Computed values

t-ZrO2, +2% uniaxial strain along [100]
functional: HSE06+BSE
refractive index at 589 nm with excitons: 2.341
lab value: ZrO2 (tetragonal, P42/nmc): refractive index = 2.05 (film, visible region, approximate)

BiInO2S [P4mm], on the lattice of BiGaO2S
functional: HSE06+BSE
refractive index at 589 nm with excitons: 2.868

Ca2ThS4 [Cmmm], -1.5% uniaxial strain along [001]
functional: HSE06+BSE
refractive index at 589 nm with excitons: 2.440

BN [F-43m], +2.4% uniaxial strain along [001]
functional: HSE06+BSE
refractive index at 589 nm with excitons: 2.259
lab value: unstrained BN (zincblende, F-43m): refractive index = 2.117 (visible range)